With r²SCAN-L, we obtain for PNO in I212121 a direction-averaged hole mass m_h (harmonic mean) of 2.125 m_e.
Calculations on orthorhombic Mn2BaNP in Cmcm (P = 7.5 GPa) with GGA-PBEsol (remark: not the ground state) yield a density of electronic states g(E) within roughly 0.2 eV on either side of the Fermi level of 0.754 states/eV per atom, a spin polarization near E_F of -20.35 % and a largest on-site spin moment of 0.999 Bohr magnetons.
With vdW-DF-cx, we obtain for monoclinic MgSiN2 in Cm (remark: doubtful) a direction-averaged hole mass m_h (harmonic mean) of 1.302 m_e.
With rev-vdW-DF2, we obtain for rhombohedral GeSbTe3 in R3m (+3% isotropic strain within the (0001) plane) a density of electronic states g(E) within roughly 0.2 eV on either side of the Fermi level of 0.725 states/eV per atom and an average in-plane stress (tensile positive) of 0.919 GPa.